Relaxed structures from a DFT study of these cases:
- an N dangling bond (backed by two Si and one Ga) with added F near the interface of Si3N4 on the polar faces of GaN
- an N dangling bond (backed by two Si and one Ga) near the interface of Si3N4 on the polar faces of GaN

They can include metastable forms and reference structures, such as a clean host or a free molecule. Learned potentials proposed many of the starting structures, and made any amorphous part.

A periodic cell (FGa75H20N146Si50, net moment 2 μB), relaxed in HSE06:
292
Lattice="11.4786 0 0 -0.4415 11.4701 0 -0.2932 -0.2245 23.9293" pbc="T T T"
H 7.211 10.297 0.029
N 10.152 1.247 0.441
N 0.022 6.64 0.548
N 9.174 4.423 0.684
N 6.981 1.975 0.821
N 3.831 2.725 0.842
N 0.754 3.576 0.839
N 6.121 4.992 0.773
N 2.154 8.865 0.842
N 10.525 9.645 0.795
N 4.294 11.097 0.78
N 1.674 0.441 0.862
N 3.045 5.785 0.892
N 8.291 7.367 0.934
N 5.252 8.087 0.906
N 7.401 10.41 1.013
Ga 8.729 2.51 1.248
Ga 9.215 10.982 1.314
Ga 0.39 1.689 1.36
Ga 5.68 3.183 1.417
Ga 10.941 4.884 1.418
Ga 4.741 6.27 1.426
Ga 1.768 7.037 1.376
Ga 10.121 7.848 1.355
Ga 0.826 10.19 1.396
Ga 6.518 0.281 1.456
Ga 3.364 0.911 1.455
Ga 2.572 4.09 1.471
Ga 7.835 5.571 1.466
Ga 3.903 9.347 1.497
Ga 6.986 8.623 1.571
N 0.333 1.744 3.339
N 8.778 2.51 3.269
N 10.947 4.835 3.339
N 10.086 7.846 3.317
N 9.197 10.94 3.298
N 6.513 0.198 3.408
N 3.457 0.951 3.408
N 5.635 3.266 3.377
N 2.551 4.002 3.413
N 7.857 5.552 3.386
N 4.797 6.321 3.395
N 1.671 7.091 3.36
N 3.891 9.368 3.417
N 0.794 10.123 3.37
N 6.984 8.615 3.474
Ga 1.662 0.453 3.984
Ga 10.067 1.239 3.99
Ga 6.994 1.999 3.959
Ga 3.882 2.736 4.033
Ga 0.781 3.512 3.995
Ga 9.192 4.268 3.986
Ga 6.084 5.034 4.028
Ga 3.004 5.808 3.984
Ga -0.073 6.601 4.023
Ga 8.332 7.336 4.025
Ga 2.104 8.861 4.025
Ga 10.506 9.647 3.975
Ga 7.435 10.43 4.015
Ga 5.209 8.087 4.066
Ga 4.324 11.16 4.062
N 6.981 1.982 5.932
N 0.78 3.507 5.949
N 9.188 4.267 5.938
N 2.996 5.8 5.949
N 10.495 9.636 5.934
N 1.659 0.449 5.961
N 10.057 1.218 5.953
N 3.877 2.74 5.985
N 6.09 5.035 5.969
N -0.092 6.574 5.971
N 8.318 7.34 5.965
N 5.2 8.095 6
N 2.109 8.864 5.974
N 7.424 10.411 5.969
N 4.317 11.157 6.007
Ga 6.532 0.209 6.61
Ga 3.418 0.961 6.62
Ga 0.343 1.728 6.607
Ga 8.731 2.487 6.596
Ga 5.654 3.242 6.591
Ga 2.544 4.02 6.595
Ga 10.951 4.778 6.597
Ga 7.862 5.547 6.571
Ga 4.754 6.299 6.604
Ga 1.687 7.074 6.601
Ga 10.076 7.867 6.61
Ga 6.978 8.619 6.586
Ga 3.868 9.369 6.621
Ga 0.777 10.133 6.604
Ga 9.188 10.904 6.611
N 8.714 2.485 8.55
N 5.65 3.24 8.539
N 10.961 4.767 8.55
N 7.859 5.555 8.505
N 1.689 7.066 8.546
N 6.966 8.614 8.53
N 6.512 0.19 8.577
N 3.406 0.962 8.583
N 0.336 1.717 8.571
N 2.533 4.009 8.554
N 4.746 6.291 8.551
N 10.08 7.876 8.564
N 3.86 9.358 8.566
N 0.774 10.105 8.568
N 9.184 10.891 8.57
Ga 9.175 4.284 9.147
Ga -0.08 6.568 9.15
Ga 8.302 7.339 9.133
Ga 1.631 0.41 9.211
Ga 10.041 1.214 9.199
Ga 6.951 1.974 9.227
Ga 3.881 2.768 9.179
Ga 0.793 3.484 9.247
Ga 6.099 5.029 9.154
Ga 2.982 5.777 9.214
Ga 5.201 8.08 9.155
Ga 2.103 8.838 9.222
Ga 7.413 10.387 9.193
Ga 4.286 11.14 9.185
Ga 10.505 9.652 9.282
N 10.007 1.22 11.128
N 3.894 2.78 11.126
N 9.172 4.316 11.073
N 6.109 5.032 11.081
N -0.075 6.577 11.074
N 8.316 7.358 11.054
N 5.208 8.066 11.094
N 7.398 10.378 11.149
N 1.609 0.349 11.158
N 6.932 1.951 11.204
N 2.973 5.745 11.173
N 2.122 8.791 11.182
N 4.213 11.119 11.157
N 0.787 3.463 11.253
N 10.503 9.687 11.33
Ga 3.351 1.003 11.613
Ga 8.727 2.539 11.723
Ga 10.943 4.807 11.708
Ga 7.838 5.599 11.717
Ga 4.762 6.265 11.721
Ga 10.073 7.835 11.715
Ga 6.973 8.579 11.719
Ga 6.445 0.129 11.759
Ga 5.643 3.282 11.833
Ga 1.658 7.007 11.822
Ga 3.894 9.29 11.781
Ga 0.301 1.642 11.888
Ga 2.556 3.971 11.914
Ga 9.092 10.983 11.874
Ga 0.875 10.05 11.967
F 2.565 1.773 13.155
H 0.053 1.347 13.407
N 8.918 2.918 13.57
N 10.735 5.188 13.619
N 8.014 5.708 13.645
N 4.788 6.258 13.634
N 10.009 7.614 13.626
N 6.984 8.248 13.615
N 5.711 11.071 13.554
N 5.596 3.567 13.73
H 4.49 1.502 13.776
N 1.448 7.013 13.767
N 4.019 8.748 13.776
N 9.059 -0.059 13.928
N 2.835 4.251 13.935
N 1.476 9.692 13.932
H 6.537 3.876 13.967
Si 9.13 4.527 14.1
H 4.198 9.695 14.129
Si 8.355 7.32 14.178
Si 5.445 7.691 14.22
Si -0.154 6.702 14.327
Si 4.562 4.761 14.388
H 1.977 1.171 14.471
Si 2.38 8.285 14.486
H 9.421 11.024 14.482
Si 5.552 0.912 14.561
Si 7.035 11.006 14.609
Si 8.758 1.672 14.713
N 7.161 1.252 15.143
Si 0.938 10.538 15.24
N 1.868 0.693 15.374
Si 2.042 3.692 15.477
N 0.537 2.871 15.634
N 10.768 10.902 15.604
N 9.158 4.368 15.773
N 3.431 2.685 15.852
N 5.684 7.651 15.931
N 8.49 7.83 15.856
N 4.731 0.269 16.007
N 9.863 1.8 16.015
N -0.369 6.78 16.05
N 6.683 10.13 16.011
Si 0.022 1.165 16.101
N 4.669 4.881 16.114
N 2.783 8.038 16.191
Si 10.465 3.401 16.274
H 9.071 5.205 16.331
Si 3.232 1.09 16.362
N 1.868 5.154 16.449
Si 7.062 8.537 16.485
Si 9.847 7.639 16.907
Si 4.36 7.9 16.934
N 1.286 10.087 16.898
H 6.375 1.977 16.999
Si 4.577 3.371 16.966
Si 5.348 10.767 17.013
Si 3.391 5.377 17.22
Si 0.426 5.711 17.21
Si -0.39 10.421 17.244
Si 2.494 9.173 17.606
N 4.261 9.515 17.595
N 5.698 2.328 17.681
N 10.935 4.261 17.669
N 2.635 1.322 17.936
H 6.807 6.109 17.875
N 10.327 9.046 17.854
N -0.091 0.503 17.957
N 9.403 6.524 18.117
N 4.009 6.68 18.122
N 6.877 0.113 18.206
N 3.513 3.977 18.193
N 7.116 8.758 18.192
H 2.031 0.609 18.314
N 0.595 6.761 18.604
H 8.739 2.181 18.663
Si 7.939 6.059 18.817
Si 2.688 2.715 18.943
Si 7.422 10.37 18.896
Si 10.017 3.932 19.116
Si 5.929 1.292 19.151
N 9.6 2.257 19.195
N 2.101 8.858 19.337
Si 10.396 0.763 19.385
N 8.338 4.491 19.356
Si 10.567 6.55 19.406
N 9.03 10.727 19.464
Si 10.153 9.352 19.587
Si 4.266 6.296 19.838
Si 6.514 8.144 19.753
Si 1.598 7.283 19.948
N 4.998 -0.044 19.957
N 1.311 3.05 19.957
N 3.821 2.305 20.134
N 10.923 5.015 20.118
N 5.415 4.931 20.188
N 6.398 2.52 20.345
N 2.556 5.874 20.285
N 7.51 6.888 20.29
N 9.905 7.844 20.307
N 4.902 7.942 20.276
N 6.672 9.774 20.331
Si 7.096 4.095 20.444
N 2.157 0.343 20.511
Si 1.128 4.674 20.622
N -0.006 9.929 20.572
Si 1.729 10.088 20.572
Si 3.789 0.745 20.81
Si 4.894 3.384 20.761
Si 4.797 9.766 20.802
N 11.004 0.971 21.132
Si 1.142 1.622 21.053
H -0.375 10.74 21.082
Si 8.714 7.426 21.479
H 0.148 8.247 21.508
N 0.692 7.386 21.559
N 3.154 9.911 21.661
Si 7.276 10.123 21.931
N 8.373 0.311 22.142
N 7.357 4.328 22.182
N 0.78 4.847 22.334
N 8.22 8.782 22.348
N 4.519 3.645 22.42
N 9.547 6.062 22.366
N 5.539 10.168 22.403
H 7.568 0.861 22.456
N 4.084 0.953 22.484
Si 9.812 1.284 22.492
N 1.681 2.324 22.538
N 10.12 3.06 22.527
H 5.478 6.132 22.579
Si -0.167 6.251 22.651
Si 8.966 4.425 22.84
Si 3.428 2.419 23.05
Si 0.379 3.369 23.047
Si 5.781 4.735 22.952
Si 4.058 10.842 22.96
H 10.154 9.401 23.705
H 5 7.911 23.818
H 1.913 8.638 23.752
H 7.947 7.296 23.855

A periodic cell (FGa75H21N146Si50, net moment 1 μB), relaxed in r2SCAN:
293
Lattice="11.4786 0 0 -0.4415 11.4701 0 -0.2932 -0.2245 23.9293" pbc="T T T"
N 10.189 1.261 0.433
N 0.064 6.631 0.553
N 9.206 4.439 0.685
N 1.711 0.429 0.824
N 7.025 1.976 0.792
N 3.866 2.725 0.838
N 0.79 3.574 0.844
N 6.157 4.993 0.768
N 2.193 8.866 0.838
N 10.565 9.639 0.795
N 4.361 11.111 0.801
N 3.08 5.782 0.862
N 8.329 7.366 0.902
N 5.281 8.087 0.884
N 7.457 10.409 0.969
Ga 8.766 2.519 1.252
Ga 9.263 10.989 1.303
Ga 3.398 0.911 1.447
Ga 0.434 1.684 1.357
Ga 5.716 3.178 1.407
Ga 10.978 4.88 1.426
Ga 4.771 6.268 1.418
Ga 1.813 7.037 1.373
Ga 10.169 7.842 1.354
Ga 0.868 10.185 1.402
Ga 6.577 0.286 1.466
Ga 2.61 4.093 1.469
Ga 7.862 5.566 1.479
Ga 7.016 8.629 1.534
Ga 3.94 9.353 1.491
N 0.372 1.74 3.331
N 8.812 2.511 3.266
N 10.981 4.834 3.343
N 10.115 7.847 3.307
N 9.233 10.942 3.283
N 6.554 0.199 3.405
N 3.485 0.949 3.397
N 5.668 3.26 3.365
N 2.584 4.005 3.408
N 7.886 5.554 3.388
N 4.826 6.32 3.383
N 1.705 7.093 3.353
N 7.018 8.615 3.437
N 3.923 9.368 3.408
N 0.829 10.126 3.366
Ga 1.696 0.452 3.995
Ga 10.106 1.238 3.988
Ga 7.028 2.001 3.965
Ga 3.912 2.733 4.027
Ga 0.816 3.508 3.999
Ga 9.225 4.27 3.988
Ga 6.108 5.029 4.022
Ga 3.034 5.808 3.988
Ga -0.04 6.603 4.02
Ga 8.36 7.34 4.019
Ga 2.135 8.863 4.026
Ga 10.541 9.65 3.974
Ga 7.473 10.427 4.005
Ga 5.242 8.087 4.052
Ga 4.356 11.161 4.054
N 10.095 1.216 5.949
N 7.008 1.982 5.928
N 9.215 4.269 5.933
N 3.018 5.802 5.947
N 10.528 9.643 5.93
N 1.688 0.452 5.962
N 3.901 2.736 5.974
N 0.81 3.503 5.951
N 6.111 5.027 5.958
N -0.067 6.58 5.962
N 8.341 7.342 5.954
N 5.226 8.094 5.983
N 2.128 8.872 5.97
N 7.456 10.408 5.953
N 4.342 11.156 5.995
Ga 6.559 0.202 6.599
Ga 3.444 0.96 6.628
Ga 0.379 1.724 6.628
Ga 8.764 2.482 6.585
Ga 5.67 3.236 6.591
Ga 2.576 4.018 6.601
Ga 10.981 4.783 6.59
Ga 7.881 5.547 6.56
Ga 4.78 6.297 6.597
Ga 1.71 7.083 6.6
Ga 10.101 7.875 6.603
Ga 6.999 8.622 6.579
Ga 3.891 9.368 6.614
Ga 0.806 10.146 6.626
Ga 9.215 10.905 6.613
N 8.748 2.476 8.531
N 5.652 3.221 8.537
N 10.984 4.779 8.536
N 7.865 5.551 8.492
N 4.77 6.279 8.538
N 1.703 7.083 8.539
N 10.095 7.896 8.548
N 6.977 8.618 8.517
N 3.871 9.349 8.55
N 6.534 0.18 8.557
N 3.43 0.954 8.58
N 0.377 1.714 8.598
N 2.566 4.008 8.556
N 0.799 10.139 8.595
N 9.202 10.895 8.57
Ga 9.194 4.281 9.111
Ga 6.106 5.003 9.145
Ga -0.07 6.591 9.14
Ga 8.317 7.343 9.111
Ga 5.21 8.072 9.138
Ga 10.075 1.21 9.203
Ga 6.978 1.964 9.187
Ga 3.883 2.738 9.222
Ga 0.823 3.5 9.243
Ga 2.996 5.79 9.202
Ga 2.113 8.854 9.238
Ga 7.431 10.386 9.193
Ga 4.304 11.13 9.182
Ga 1.692 0.428 9.298
Ga 10.531 9.669 9.299
N 9.179 4.305 11.025
N 8.309 7.355 11.02
N 10.046 1.215 11.14
N 6.968 1.94 11.15
N 6.103 4.962 11.088
N 2.976 5.785 11.144
N -0.088 6.619 11.056
N 5.2 8.031 11.068
N 4.253 11.077 11.116
N 3.872 2.738 11.174
N 0.809 3.507 11.233
N 2.106 8.828 11.197
N 7.407 10.375 11.158
N 1.692 0.406 11.28
N 10.526 9.722 11.331
Ga 10.935 4.843 11.635
Ga 6.453 0.135 11.721
Ga 8.751 2.534 11.689
Ga 7.843 5.582 11.663
Ga 4.77 6.233 11.703
Ga 10.051 7.877 11.73
Ga 6.955 8.565 11.686
Ga 5.644 3.197 11.776
Ga 1.648 7.037 11.822
Ga 3.894 9.268 11.762
Ga 3.465 0.946 11.873
Ga 0.33 1.696 11.865
Ga 2.579 4.035 11.93
Ga 9.101 10.978 11.894
Ga 0.889 10.089 12.063
H 0.202 1.519 13.404
H 3.736 1.09 13.453
N 8.916 2.905 13.537
N 6.086 -0.033 13.552
N 10.754 5.157 13.557
N 8.016 5.688 13.562
N 4.963 6.081 13.6
N 9.909 7.758 13.621
N 6.906 8.232 13.559
N 1.356 7.106 13.735
N 2.929 4.24 13.805
N 3.981 8.669 13.751
N 9.012 -0.039 13.948
N 5.557 3.108 13.864
H -0.053 4.5 13.988
N 1.463 9.789 14.04
H 6.529 3.358 14.084
Si 9.11 4.526 14.05
Si 8.294 7.32 14.088
H 4.195 9.6 14.144
Si -0.27 6.796 14.228
Si 5.415 7.598 14.193
Si 4.535 4.622 14.356
H 0.427 2.64 14.495
Si 2.305 8.328 14.517
H 9.312 10.947 14.525
Si 5.579 1.295 14.582
Si 6.943 11.142 14.628
Si 8.816 1.689 14.718
N 0.528 3.4 15.172
N 7.234 1.342 15.287
Si 2.155 3.889 15.28
Si 0.792 10.535 15.376
N 1.477 0.752 15.577
N 9.164 4.323 15.726
N 8.284 7.604 15.79
N 10.59 10.656 15.754
N 4.64 0.432 15.918
N 10.064 1.857 15.913
N 3.336 2.708 15.865
N 5.588 7.659 15.902
N 6.57 10.129 15.928
N -0.427 6.738 15.963
N 4.706 4.8 16.089
Si 10.582 3.478 16.184
N 2.728 8.078 16.211
Si -0.169 0.791 16.329
Si 2.988 1.143 16.305
H 8.952 5.121 16.306
N 1.963 5.255 16.4
Si 6.987 8.522 16.432
Si 9.704 7.547 16.724
Si 4.294 7.957 16.913
Si 5.264 10.838 16.936
H 6.414 2.026 17.039
Si 4.528 3.308 16.98
N 1.168 9.99 17.035
Si 0.509 5.795 17.126
Si 3.458 5.38 17.209
N 9.81 9.087 17.385
N 11.055 4.271 17.606
N 4.199 9.589 17.584
Si -0.457 10.208 17.586
N 5.7 2.331 17.711
Si 2.445 9.193 17.721
H 6.818 6.136 17.939
N -0.223 0.43 18.033
N 2.612 1.33 17.97
N 9.43 6.56 18.108
N 4.048 6.704 18.108
N 6.902 0.097 18.173
N 3.509 3.988 18.207
N 7.056 8.75 18.151
H 2.07 0.589 18.39
N 0.676 6.893 18.515
H 8.717 2.275 18.773
Si 7.982 6.087 18.837
Si 2.667 2.731 18.949
Si 7.462 10.343 18.864
Si 5.972 1.264 19.14
Si 10.095 3.991 19.067
N 9.639 2.322 19.196
F -0.188 9.792 19.222
Si 10.657 6.689 19.31
N 8.384 4.52 19.361
Si 10.343 0.786 19.456
N 2.13 8.897 19.537
Si 6.518 8.157 19.722
N 8.988 10.772 19.679
Si 4.288 6.292 19.822
N 5.013 -0.044 19.976
N 1.279 3.036 19.967
N 10.992 5.122 20.038
Si 1.643 7.288 19.995
N 3.783 2.331 20.173
N 5.454 4.935 20.173
N 6.414 2.51 20.338
N 2.583 5.846 20.254
N 7.582 6.964 20.314
N 4.926 7.931 20.299
N 10.078 7.922 20.315
N 6.667 9.783 20.307
Si 7.133 4.076 20.427
N 2.158 0.293 20.553
Si 1.145 4.678 20.605
Si 4.91 3.391 20.745
Si 10.018 9.591 20.69
Si 3.795 0.759 20.802
Si 4.83 9.762 20.824
Si 1.744 10.062 20.862
Si 1.146 1.597 21.068
N 10.996 0.985 21.155
Si 8.861 7.425 21.396
N 0.816 7.32 21.626
N 0.091 9.87 21.589
H 0.403 8.259 21.75
N 3.248 9.889 21.799
Si 7.341 10.319 21.818
N 8.688 9.142 21.97
N 8.347 0.478 22.136
N 7.394 4.33 22.172
N 0.801 4.821 22.318
N 4.553 3.66 22.415
N 9.585 6.095 22.367
N 5.66 10.199 22.415
H 0.043 10.526 22.362
N 4.133 0.961 22.481
Si 9.834 1.351 22.493
N 1.708 2.305 22.548
N 10.153 3.099 22.531
H 7.568 0.982 22.576
H 5.533 6.145 22.579
Si -0.096 6.241 22.662
Si 8.992 4.44 22.839
Si 5.816 4.741 22.946
Si 3.464 2.424 23.042
Si 4.157 10.872 22.992
Si 0.421 3.363 23.052
H 1.956 8.64 23.746
H 10.239 9.397 23.702
H 8.007 7.131 23.815
H 4.998 7.901 23.792
H 6.931 10.122 23.913

A periodic cell (FGa75H21N146Si50, charge +1), relaxed in r2SCAN:
293
Lattice="11.4786 0 0 -0.4415 11.4701 0 -0.2932 -0.2245 23.9293" pbc="T T T"
N 10.188 1.26 0.439
N 0.064 6.634 0.554
N 9.198 4.434 0.684
N 1.711 0.432 0.815
N 7.024 1.976 0.784
N 3.871 2.734 0.832
N 0.79 3.577 0.844
N 6.161 4.995 0.754
N 2.194 8.869 0.843
N 10.569 9.642 0.808
N 4.359 11.117 0.809
N 3.079 5.785 0.853
N 8.33 7.368 0.909
N 5.282 8.09 0.884
N 7.456 10.411 0.978
Ga 8.76 2.52 1.265
Ga 9.262 10.986 1.316
Ga 3.395 0.919 1.45
Ga 0.437 1.686 1.362
Ga 5.721 3.182 1.407
Ga 10.973 4.88 1.428
Ga 4.771 6.269 1.413
Ga 1.816 7.039 1.378
Ga 10.169 7.844 1.365
Ga 0.873 10.19 1.411
Ga 6.577 0.29 1.474
Ga 2.612 4.098 1.472
Ga 7.861 5.568 1.481
Ga 7.015 8.629 1.543
Ga 3.941 9.355 1.496
N 0.372 1.741 3.332
N 8.811 2.511 3.269
N 10.979 4.834 3.342
N 10.116 7.847 3.313
N 9.233 10.943 3.29
N 6.554 0.201 3.409
N 3.484 0.952 3.397
N 5.67 3.262 3.363
N 2.584 4.006 3.407
N 7.885 5.554 3.388
N 4.826 6.32 3.379
N 1.705 7.093 3.354
N 7.017 8.616 3.443
N 3.924 9.37 3.411
N 0.83 10.129 3.371
Ga 1.696 0.455 3.999
Ga 10.106 1.239 3.992
Ga 7.026 2.002 3.97
Ga 3.914 2.736 4.028
Ga 0.816 3.509 4
Ga 9.224 4.271 3.99
Ga 6.108 5.031 4.023
Ga 3.035 5.809 3.99
Ga -0.039 6.602 4.023
Ga 8.36 7.339 4.022
Ga 2.136 8.864 4.028
Ga 10.543 9.651 3.979
Ga 7.472 10.427 4.01
Ga 5.242 8.086 4.053
Ga 4.355 11.163 4.055
N 7.007 1.983 5.932
N 9.215 4.268 5.934
N 3.018 5.801 5.948
N 10.529 9.643 5.935
N 1.688 0.452 5.964
N 10.095 1.217 5.952
N 3.901 2.737 5.974
N 0.809 3.503 5.952
N 6.112 5.026 5.959
N -0.067 6.578 5.964
N 8.341 7.34 5.957
N 5.225 8.092 5.984
N 2.128 8.871 5.971
N 7.455 10.407 5.956
N 4.341 11.157 5.996
Ga 6.558 0.202 6.598
Ga 3.444 0.961 6.626
Ga 0.379 1.724 6.628
Ga 8.763 2.483 6.586
Ga 5.67 3.236 6.593
Ga 2.575 4.017 6.599
Ga 10.98 4.782 6.591
Ga 7.881 5.545 6.561
Ga 4.781 6.295 6.596
Ga 1.71 7.082 6.6
Ga 10.101 7.873 6.602
Ga 6.999 8.619 6.577
Ga 3.891 9.367 6.611
Ga 0.807 10.146 6.626
Ga 9.215 10.905 6.611
N 8.747 2.475 8.535
N 5.653 3.22 8.54
N 10.981 4.776 8.54
N 7.866 5.548 8.495
N 4.772 6.276 8.538
N 1.703 7.081 8.541
N 10.095 7.893 8.55
N 6.977 8.613 8.516
N 3.871 9.346 8.549
N 6.533 0.18 8.557
N 3.429 0.955 8.58
N 0.377 1.711 8.6
N 2.564 4.005 8.555
N 0.801 10.139 8.598
N 9.202 10.894 8.57
Ga 9.193 4.279 9.116
Ga 6.109 5.002 9.144
Ga -0.069 6.587 9.138
Ga 8.317 7.339 9.109
Ga 5.21 8.069 9.132
Ga 10.074 1.211 9.198
Ga 6.979 1.963 9.187
Ga 3.882 2.738 9.216
Ga 0.821 3.498 9.238
Ga 2.997 5.786 9.194
Ga 2.115 8.852 9.234
Ga 7.428 10.382 9.181
Ga 4.302 11.128 9.171
Ga 1.693 0.428 9.295
Ga 10.531 9.665 9.286
N 9.177 4.301 11.037
N 8.312 7.351 11.021
N 10.046 1.215 11.139
N 6.107 4.962 11.09
N 2.978 5.778 11.137
N -0.086 6.613 11.057
N 5.199 8.028 11.065
N 7.402 10.369 11.148
N 4.249 11.074 11.108
N 6.968 1.936 11.157
N 3.87 2.738 11.174
N 0.803 3.501 11.231
N 2.107 8.826 11.201
N 1.698 0.405 11.294
N 10.526 9.72 11.327
Ga 10.934 4.838 11.634
Ga 6.451 0.128 11.707
Ga 8.75 2.53 11.697
Ga 7.844 5.581 11.67
Ga 4.768 6.228 11.695
Ga 10.054 7.873 11.718
Ga 6.955 8.56 11.676
Ga 3.476 0.948 11.849
Ga 5.645 3.199 11.773
Ga 1.656 7.03 11.809
Ga 3.899 9.265 11.757
Ga 0.326 1.694 11.867
Ga 2.568 4.032 11.92
Ga 9.096 10.974 11.858
Ga 0.885 10.085 12.043
H 0.196 1.502 13.404
N 6.044 -0.078 13.53
H 3.821 1.116 13.464
N 6.909 8.225 13.549
N 8.925 2.894 13.554
N 10.759 5.148 13.566
N 8.027 5.693 13.576
N 4.95 6.071 13.596
N 9.928 7.761 13.616
N 1.376 7.088 13.724
N 2.891 4.232 13.8
N 3.991 8.655 13.754
N 8.972 -0.04 13.943
N 5.519 3.102 13.851
H -0.056 4.481 13.989
H 6.485 3.338 14.108
Si 9.112 4.519 14.058
Si 8.307 7.33 14.08
H 4.205 9.588 14.142
N 1.469 9.759 14.075
Si -0.25 6.788 14.209
Si 5.427 7.581 14.183
Si 4.502 4.61 14.336
Si 5.479 1.26 14.527
H 0.398 2.588 14.51
Si 2.329 8.298 14.514
H 9.25 10.905 14.473
Si 6.895 11.139 14.609
Si 8.765 1.678 14.728
N 7.167 1.333 15.25
N 0.494 3.351 15.186
Si 2.114 3.877 15.272
Si 0.807 10.444 15.429
N 1.339 0.673 15.602
N 9.155 4.303 15.735
N 8.316 7.681 15.776
N 10.538 10.45 15.831
N 4.573 0.389 15.905
N 3.256 2.663 15.851
N -0.401 6.783 15.948
N 5.618 7.633 15.899
N 6.544 10.134 15.92
N 10.012 1.795 15.963
N 4.659 4.761 16.067
Si 10.562 3.443 16.199
N 2.745 8.071 16.217
Si 2.907 1.101 16.303
H 8.98 5.12 16.302
Si 11.228 0.709 16.397
N 1.933 5.249 16.394
Si 6.99 8.541 16.422
Si 9.778 7.709 16.634
Si 4.471 3.268 16.95
Si 4.319 7.927 16.899
N 10.064 9.436 16.893
Si 5.248 10.838 16.927
H 6.37 2.007 16.995
Si 0.492 5.816 17.127
N 1.26 10.027 17.099
Si 3.436 5.365 17.195
N 11.025 4.3 17.598
N 4.244 9.553 17.601
N 5.657 2.302 17.672
Si 2.515 9.16 17.759
Si -0.264 10.232 17.824
H 6.877 6.202 17.876
N 2.589 1.322 17.971
N -0.191 0.412 18.108
N 4.045 6.687 18.095
N 9.475 6.814 18.094
N 7.118 8.778 18.145
N 6.906 0.108 18.167
N 3.482 3.973 18.187
H 2.202 0.55 18.49
N 0.696 6.93 18.521
H 8.726 2.283 18.758
Si 8.038 6.187 18.777
Si 2.654 2.729 18.948
Si 7.46 10.366 18.878
Si 5.965 1.279 19.117
Si 10.098 4.014 19.066
N 9.641 2.333 19.198
N 8.41 4.597 19.294
Si 10.68 6.749 19.331
F -0.167 9.586 19.259
Si 10.326 0.794 19.522
N 2.168 8.901 19.567
Si 6.527 8.179 19.716
N 9.017 10.743 19.692
Si 4.299 6.292 19.809
N 5.008 -0.041 19.967
N 1.27 3.039 19.968
N 10.997 5.155 20.022
Si 1.671 7.288 20.016
N 5.46 4.948 20.142
N 3.789 2.333 20.158
N 6.434 2.546 20.282
N 2.598 5.843 20.257
N 7.585 6.976 20.293
N 4.933 7.943 20.279
N 6.668 9.8 20.312
Si 7.141 4.133 20.371
N 10.073 7.924 20.402
N 2.155 0.291 20.557
Si 1.146 4.685 20.605
Si 4.925 3.398 20.722
Si 3.799 0.767 20.803
Si 9.951 9.574 20.826
Si 4.822 9.769 20.825
Si 1.753 10.064 20.899
Si 1.148 1.606 21.081
N 10.996 0.993 21.178
Si 8.835 7.392 21.427
N 0.833 7.326 21.635
N 0.074 9.893 21.616
H 0.418 8.259 21.76
N 3.247 9.89 21.82
Si 7.31 10.328 21.844
N 8.639 9.131 22.022
N 8.344 0.483 22.136
N 7.401 4.348 22.133
N 0.794 4.825 22.312
N 4.567 3.661 22.392
N 9.581 6.081 22.377
N 5.644 10.205 22.418
H 0.05 10.565 22.379
N 4.136 0.967 22.477
Si 9.828 1.356 22.526
N 1.715 2.316 22.548
N 10.153 3.1 22.533
H 7.565 0.994 22.574
H 5.538 6.148 22.562
Si -0.096 6.243 22.673
Si 8.986 4.431 22.841
Si 5.825 4.744 22.933
Si 3.474 2.436 23.04
Si 4.15 10.882 23.007
Si 0.422 3.369 23.056
H 10.254 9.4 23.717
H 8.003 7.138 23.823
H 4.999 7.906 23.793
H 1.958 8.641 23.751
H 6.933 10.118 23.923
